* Fm-3m NaBr(100) on P4/nmm BaZrN2(001): r²SCAN+rVV10 separation work 0.650 J/m^2, shortest interatomic distance across the interface 2.81 Å, interface dipole (ID) 1.81 eV
* Pm-3m BaZrO3(100) on I4/mmm Sr3Ti2O7(001): r²SCAN+rVV10 separation work 1.28 J/m^2, shortest interatomic distance across the interface 2.23 Å, interface dipole (ID) 1.73 eV
* film of Ni(111) on Ga2O3(11−20) (corundum structure): r²SCAN+rVV10 (remark: this method failed a lab check: a work of adhesion's change between two substrates) ideal work of separation (W_sep) 1.55 J/m^2, effective work of adhesion min(W_sep, 2γ_metal) 1.55 J/m^2, contact angle 112 °
* NdMg2(111) on top of TaBO4(100): r²SCAN+rVV10 (remark: this method failed a lab check: work of separation) separation work 2.46 J/m^2